Calculated properties

When Sn2SrCs2Se4 (C2/m) is calculated with PBEsol+D3(BJ) (remark: doubtful: it includes the strain energy of another functional's geometry), the formation energy is -1.23 eV per atom.
When a Hg dopant on an Al site in delta-AlLiO2 (substitution level 1/10) is calculated with vdW-DF-cx, the net spin moment of the cell is 1 μB and the largest spin moment on one atom is 0.223 μB.
When a nanosheet of SnGeSe2 (P21/m) (layer count 1) is calculated with vdW-DF-C09 (remark: doubtful: it includes the strain energy of another functional's geometry), the formation energy is -0.21 eV per atom.
We ran LDA on Mg3Y3Zn2Al (P31m) and found that its density of states within about 0.4 eV of the Fermi level is 0.691 states/eV per atom.
When Mg3Y3PdAgAl (P-6) is calculated with BEEF-vdW, the theoretical band gap is 0.00 eV.
When a neutral Te antisite on the Ti site (next to 6 Se) in TiZrSe3Te (Pm) (cell size N_atoms = 24) is calculated with rev-vdW-DF2, the density of states within about 0.4 eV of the Fermi level is 0.278 states/eV per atom.
We ran HSE06 on a Ge dopant on a Bi site in BiTaNa2O6 (R3) (substitution level 1/4) (remark: doubtful) and found that its net spin moment of the cell is 0.500 μB and its largest spin moment on one atom is 0.054 μB.
We ran SevenNet-0 (machine-learned potential) on a neutral vacancy on the Ir sublattice in IrNb2Si2 (C2/m) (30 atoms per supercell, pure elements as reference) and found that its formation energy is 1.46 eV.
We ran r2SCAN on the (100) surface plane of Zn2AgBO4 (I-42m) (11.8-Å-thick slab) and found that its ionization energy is 6.63 eV.
When the (010) surface plane of BiAgSr (Pnma) (9.9-Å-thick slab) is calculated with AM05, the work function is 3.07 eV.
When the (101) surface plane of AuZr (P4/nmm) (12.2-Å-thick slab) is calculated with HSE06, the theoretical band gap is 0.00 eV.
When As substituting for S (site 2 of 2) in CdHgS2 (Pmc21) (1 in 16) is calculated with r2SCAN+SOC (remark: doubtful: it includes the strain energy of another functional's geometry), the substitution energy is 2.01 eV.
When the (010) surface plane of RbHS (P21/m) (20.2-Å-thick slab) is calculated with HSE12s, the theoretical smallest direct gap is 3.961 eV.
When the (010) surface of NiSn2 (Pnma) (8.0 Å film) is calculated with HSE06 (remark: doubtful: it includes the strain energy of another functional's geometry), the surface energy is 0.85 J/m².
When the (11-20) surface of ScAlN2 (P3m1) (5.0 Å film) is calculated with HSE12, the theoretical band gap is 3.12 eV.
We ran revTPSS on the (100) surface plane of MgTe (P42/mnm) (15.5-Å-thick slab) and found that its surface energy is 0.21 J/m².
When N substituting for O (site 2 of 6) in NbTi3O8 (Pmm2) (1 in 16) is calculated with r2SCAN, the lattice constant a is 3.836 Å, the lattice constant b is 6.059 Å, the lattice constant c is 8.998 Å, the mean distance from the doped site to its 2 nearest neighbours is 1.775 Å and the change in volume per atom is 0.084 %.
When the (110) surface of VB (I41/amd) (5.3 Å film) is calculated with PBEsol, the work function is 4.67 eV.
When a Ga dopant on an Au site in AuPt6W (P4/mmm) (substitution level 1/4) is calculated with r2SCAN, the substitution energy is -1.59 eV.
When the (100) surface plane of MgCaSrAsSb (Cmc21) (4.5-Å-thick slab) is calculated with BLYP, the theoretical band gap is 0.60 eV.
We ran PBEsol on a film, in (101) orientation, of AlFe3V2 (thickness ≈ 11 Å, indexed as {310} in the underlying cubic cell, Ni substituted for the outermost Fe) (remark: doubtful) and found that its density of states within about 0.2 eV of the Fermi level is 0.882 states/eV per atom, its spin polarisation near the Fermi level is 10.26 % and its largest spin moment on one atom is 0.846 μB.
When LaGaSbBi (C2221) is calculated with r2SCAN+SOC, the theoretical gap between filled and empty levels is 0.000 eV.
We ran PBEsol on Zn3MgSe3Te (P3m1) and found that its hole mass (harmonic mean over directions) is 0.267 m_e, its shear modulus (Hill average) is 22.08 GPa, its Young's modulus (Hill average) is 58.46 GPa, its elastic constant C11 is 86.95 GPa and its elastic constant C12 is 42.32 GPa.
We ran LDA on a neutral interstitial C atom in Ga9ZrSc2 (P4/mmm) (cell size N_atoms = 48) and found that its density of states within about 0.4 eV of the Fermi level is 0.356 states/eV per atom.
We ran r2SCAN on the (100) surface plane of Al2Ga3As5 (I-4m2) (6.0-Å-thick slab) and found that its mean distance to the nearest neighbour is 2.439 Å, its distance between the film's outermost nuclei is 4.489 Å and its shortest distance between two atoms is 2.415 Å.
When an Ir dopant on a Ru site (6-fold site) in Ru7Sc4Ge6 (Im-3m) (substitution level 1/14) is calculated with r2SCAN, the lattice constant a is 8.114 Å, the mean distance from the doped site to its 6 nearest neighbours is 2.531 Å and the change in volume per atom is 0.154 %.
When Ga4InP4Sb (Imm2) is calculated with WC (remark: doubtful: it includes the strain energy of another functional's geometry), the formation energy is -0.26 eV per atom.
When a La dopant on a Zr site in cubic Laves phase Co2Zr (substitution level 1/8) is calculated with r2SCAN, the lattice constant a is 6.887 Å, the mean distance from the doped site to its 16 nearest neighbours is 2.955 Å and the change in volume per atom is 2.052 %.
We ran GAM on a Hf dopant on a vanadium site in monoclinic VLaO4 (substitution level 1/4) and found that its substitution energy is 0.70 eV.
We ran LDA on a neutral Sb-on-Rh antisite (site 2 of 2) in Rh2Sb (Pnma) (24-atom cell) and found that its density of states within about 0.4 eV of the Fermi level is 0.550 states/eV per atom.
We ran r2SCAN on the (110) surface plane of HgBeS2 (I-42d) (5.8-Å-thick slab) and found that its surface energy is 0.42 J/m².
We ran vdW-DF-cx on NbWV2S8 (Pmm2) and found that its density of states within about 0.4 eV of the Fermi level is 0.530 states/eV per atom, its spin polarisation near the Fermi level is -7.12 % and its largest spin moment on one atom is 1.019 μB.